Calculated properties

CaInO$_6$I [No. 149] / PET-MAD-S 1.6 (machine-learned potential) / bulk modulus 97 GPa
HfW$_5$Ga$_2$ [No. 115] / HSE06 / bulk modulus 242 GPa
W$_3$S$_8$O [No. 65] / PBEsol / bulk modulus 82 GPa
YCuOSe [No. 129] / MACE-MPA-0 (machine-learned potential) / bulk modulus 67 GPa